First-principles data

Task: estimate the PBE result for ordered Mg₀.₅Zn₀.₅O (P3m1, trigonal) (uniaxial [0001] strain of -1%).
Answer: electron effective mass m* 0.27 m₀

Q: What does LDA give for KAlZr₂O₆ (Amm2, orthorhombic)?
A: The electron effective mass m* is 0.60 m₀.

Task: estimate the PBEsol result for InGa₂N₃ (Cm, monoclinic) ([010] axis strained by -3%, remaining dimensions unchanged).
Answer: electron effective mass m* 0.10 m₀

Task: estimate the PBEsol result for CdZn₃S₂Te₂ (Cmm2, orthorhombic) (uniaxial [001] strain of +0.5%).
Answer: electron effective mass m* 0.10 m₀

Q: What does PBEsol give for Ti₄N₄SO (Cm, monoclinic)?
A: The electron effective mass m* is 1.00 m₀.

Q: What does PBE give for PbSrHfSnO₆ (Pmmm, orthorhombic) (under 6 GPa pressure) (remark: doubtful)?
A: The electron effective mass m* is 0.51 m₀.

Q: What does PBEsol+D3(BJ) give for AgHF2 (R-3m)?
A: The electron effective mass m* is 0.54 m₀.

Task: estimate the PBE+D3(BJ) result for MoWS2Se2 (P-6m2).
Answer: electron effective mass m* 0.50 m₀

Q: What does PBE+D3(BJ) give for a sheet of BiSb3Te6 (+1% biaxial strain in its plane)?
A: The electron effective mass m* is 0.10 m₀.

Q: What does PBE give for HfSnS₂Se₂ (P3m1, trigonal)?
A: The electron effective mass m* is 0.42 m₀.

Q: What does GFN1-xTB (tight binding) give for W₃MoS₇Se (P3m1, trigonal) (uniaxial [1-100] strain of -1.5%) (remark: doubtful)?
A: The electron effective mass m* is 1.20 m₀.

Q: What does PBEsol give for HfGe₂TiO₈ (C2/m, monoclinic) (-2% isotropic strain within the (010) plane)?
A: The electron effective mass m* is 0.48 m₀.

Task: estimate the r2SCAN+D3(BJ) result for Ga₂AlPAs₂ (I-4m2, tetragonal) (remark: doubtful).
Answer: electron effective mass m* 0.33 m₀

Task: estimate the RPBE+U result for Ca₃VO₄ (Pm-3m, cubic).
Answer: electron effective mass m* 0.38 m₀

Q: What does PBEsol give for K₃Na₃Li₆As₄ (Cm, monoclinic)?
A: The electron effective mass m* is 0.14 m₀.

Task: estimate the PBE+D3(BJ) result for MoTe₄Br (P-1, triclinic) (under 4 GPa pressure).
Answer: electron effective mass m* 0.24 m₀